| crystal | symmetry | case | functional | remark | result |
|---|---|---|---|---|---|
| Mg$_{2}$SnSiN$_{4}$ | I-4 | +4.5% biaxial strain parallel to (001) | PET-OMat-S+D3(BJ) (machine-learned potential) | - | E$_{strain}$ 17.62 meV per atom; mean in-plane stress σ$_{∥}$ (positive = tensile) 5.149 GPa |
| In$_{4}$Se$_{3}$S | P3m1 | - | PBE+D3 | - | harmonic mean of the directional hole effective masses 0.143 m₀ |
| LiZnB2 | P-6m2 | at 6 GPa | PBE+D3 | - | volume per atom 9.6 Å3/atom |
| Ga$_{6}$P$_{5}$As | P-4m2 | uniaxial strain ∥ [100]: +1% | HSE06@PBE | - | theoretical minimum direct band gap 2.081 eV |
| AlBN2 | P-6m2 | - | rev-vdW-DF2 | - | unit-cell parameter a 2.875 angstrom; lattice parameter c 6.906 angstrom; crystallographic density D$_{x}$ 2.211 g/cm³; average distance from each atom to its closest neighbor 1.660 angstrom |
| TaAl | Cmmm | - | r2SCAN | - | bulk elastic modulus 168 GPa |
| AlB$_{3}$As$_{4}$ | Imm2 | - | rev-vdW-DF2 | doubtful | near-Fermi-level density of states (DOS, window half-width ≈ 0.2 eV) 0.057 states/eV per atom |
| Ir3Pd | Pm-3m | - | r2SCAN | - | bulk elastic modulus 325 GPa |
| MgBa2TeO6 | Fm-3m | on the lattice of MgPb2TeO6 | r2SCAN | doubtful | harmonic mean of the directional hole effective masses 1.237 m₀ |
| Zn3SeTe2 | C2/m | - | LDA | - | volume per atom 20.9 Å3/atom |
| Ba$_{4}$PbHf$_{5}$O$_{15}$ | P4/mmm | - | r2SCAN | - | volume per atom 14.3 Å3/atom |
| CsKHfF$_{6}$ | P3m1 | +2.4% biaxial strain parallel to (0001) | PBEsol | - | E$_{strain}$ 1.968 meV per atom; mean in-plane stress σ$_{∥}$ (positive = tensile) 1.055 GPa |
| SnSi$_{2}$O$_{6}$ | C2 | -2.4% biaxial strain parallel to (100) | PBEsol | doubtful | harmonic mean of the directional hole effective masses 2.708 m₀ |
| WMoO6 | - | sheet | PBE | - | unit-cell parameter a 3.750 angstrom; lattice parameter b 3.785 angstrom; average distance from each atom to its closest neighbor 1.811 angstrom; out-of-plane distance between the outermost atoms 6.481 angstrom |
| Ti2SiGe3 | C2 | - | PBE | - | volume per atom 15.6 Å3/atom |
| ZrTiSi$_{4}$ | F222 | -1.6% biaxial strain parallel to (010) | PET-OMat-S (machine-learned potential) | - | E$_{strain}$ 8.920 meV per atom; mean in-plane stress σ$_{∥}$ (positive = tensile) -5.993 GPa |